Simulation summary

Compound	Case	Theory	Remark	E_slab+ads − E_slab − E_ads,free [eV]
HfCp(NMe2)3 adsorbed on Si(100)-(2×1), with one H on each dimer atom	adsorbed without dissociation, 0.85/nm²	ωB97M-V//r2SCAN+rVV10	not checked against measurements	-0.79